Computed values

- KBiTe2 (space group R-3m, no. 166), -0.8% biaxial strain in the (0001) plane: PBE (remark: doubtful) hole effective mass (harmonic mean over directions) 1.117 m_e
- RuCo2NiSi8 (space group Cm, no. 8), +6.75% shear strain between [001] and [010]: r2SCAN ⟨dNN⟩ 2.299 Å, shortest Ru–neighbor distance in the first coordination shell 2.390 Å, longest Ru bond length in the first coordination shell 2.441 Å